DFT results

The (010) surface of CdZnO2 (Cm) (5.1 Å film) was studied in GGA-PBE, where its γ_surf equals 0.76 J m⁻².